{"compound": "2H-WSe₂", "system": "O–vacancy complex (O_Se–V_W), 2H polytype, at the measured lattice, charge -3, Cs symmetry, local vibrational mode: the 2nd highest of 4, an asymmetric W-O-W stretch", "method": "r2SCAN", "isotopic shift in harmonic frequency when the defect's ¹⁶O is replaced by ¹⁸O [1/cm]": -25.7}
{"compound": "Ru(0001), with a quarter layer of O in hcp hollows (2×2)", "system": "gain peak (mostly the symmetric C-H stretch of CH3 bonded to N; the higher in wavenumber of 2 such) in the infrared difference spectrum (after less before, reacting groups only, field normal to the surface, 20 cm-1 line width) of the step Hf(NMe2)4 → Hf(NMe2)3* + NMe2*, 1.0 nm² cell", "method": "r2SCAN+rVV10", "remark": "not checked against measurements; the product may have lower forms", "IR intensity increase ΔI per cell, as one line of the same peak height [km/mol]": 34}